When CsCl-type PbS (at a pressure of 1.5 GPa) is calculated with DFT-LDA, the mean Fermi velocity ⟨vF⟩ is 5.974 10⁵ m/s.

We ran MVS on CoPtGeSi (P4mm, tetragonal) (at the lattice parameters of PtTiGeSi) and found that its mean Fermi velocity ⟨vF⟩ is 2.266 10⁵ m/s and its maximum local spin moment is 1.108 Bohr magnetons.

When CsCl-type YSb is calculated with MS2 (remark: doubtful), the mean Fermi velocity ⟨vF⟩ is 3.516 10⁵ m/s.

We ran WC on RuPtRhAl (F-43m) (on the lattice of RuPtNiAl) and found that its mean Fermi velocity ⟨vF⟩ is 2.269 10⁵ m/s.

We ran optPBE-vdW on YAgCuSn (F-43m) (remark: doubtful) and found that its mean Fermi velocity ⟨vF⟩ is 8.364 10⁵ m/s.

We ran r2SCAN meta-GGA on NbTaN₂ (P3̄m1, trigonal) (under biaxial strain of +1.5% in the (112̄0) plane) (remark: doubtful) and found that its mean Fermi velocity ⟨vF⟩ is 4.590 10⁵ m/s.

We ran DFT-LDA on TaMnAl2 (P4/mmm) (on the lattice of VMnAl2) (remark: doubtful) and found that its mean Fermi velocity ⟨vF⟩ is 3.508 10⁵ m/s.

We ran r2SCAN meta-GGA on InAgSe₂ (R3̄m, rhombohedral) (under uniaxial strain of +1% in the [112̄0] direction) and found that its mean Fermi velocity ⟨vF⟩ is 3.494 10⁵ m/s, its ΔE vs. the undeformed cell is 0.507 meV atom⁻¹ and its σ (uniaxial, tension positive) is 0.767 GPa.

When SnAuSb (F4̄3m, cubic) is calculated with optB88-vdW, the mean Fermi velocity ⟨vF⟩ is 6.506 10⁵ m/s, the isotropic shear modulus μ (Hill approximation) is 7.84 GPa, the VRH Young's modulus is 22.57 GPa, the stiffness matrix element C11 is 89.29 GPa, the stiffness matrix element C12 is 48.86 GPa and the stiffness matrix element C44 is 3.64 GPa.

When BiLa (P4/mmm, tetragonal) is calculated with r2SCAN meta-GGA (remark: doubtful), the mean Fermi velocity ⟨vF⟩ is 3.481 10⁵ m/s.

When gamma-ZrH is calculated with DFT (PBEsol) (remark: doubtful), the mean Fermi velocity ⟨vF⟩ is 3.166 10⁵ m/s.

We ran rSCAN on CsCl-type ScAs (Pm-3m) (remark: doubtful) and found that its mean Fermi velocity ⟨vF⟩ is 3.084 10⁵ m/s.

We ran WC on SnHf₂ (I4/mmm, tetragonal) and found that its mean Fermi velocity ⟨vF⟩ is 3.369 10⁵ m/s.

When L12 Pt₃Ti (Pm3̄m, cubic) (under uniaxial strain of -3% in the [110] direction) is calculated with WC, the mean Fermi velocity ⟨vF⟩ is 2.471 10⁵ m/s.

When InZr₂Hf (P4/mmm, tetragonal) is calculated with OFR2 (remark: doubtful), the mean Fermi velocity ⟨vF⟩ is 2.981 10⁵ m/s.

We ran DFT (PBEsol) on MnPtO₂ (R3̄m, rhombohedral) (remark: doubtful) and found that its mean Fermi velocity ⟨vF⟩ is 3.780 10⁵ m/s.